nitrided SiO2 on the (0001) and (000-1) faces of 4H-SiC, O vacancy with added H (charge -1; 1.6 Å into the amorphous SiO2 from the interface at the Si face (0001) of 4H-SiC; nearest its centre are Si at 0.6 Å, O at 1.5 Å and O at 1.5 Å) in a stack
functional: PBEsol on HSE06 geometries
remark: atoms' shifts narrowly missed their lab check; one small model of the interface; a lower structure may be missing
change in Si 2p binding energy on introducing the defect (initial-state model, single atom, higher in value of 2 kinds of site 3.0 Å from the defect centre): -0.38 eV
initial-state shift in the 1s binding energy of one oxygen atom caused by the defect centered 3.2 Å away: -0.20 eV
initial-state C 1s BE shift due to the defect for the atom with the lower of 2 distinct values 3.6 Å from its center: -0.69 eV
change in C 1s binding energy on introducing the defect (initial-state model, single atom, higher in value of 2 kinds of site 3.6 Å from the defect centre): -0.59 eV
initial-state shift in the 1s binding energy of one oxygen atom caused by the defect centered 3.6 Å away: -0.29 eV
initial-state shift in the 1s binding energy of one nitrogen atom caused by the defect centered 3.8 Å away: -0.33 eV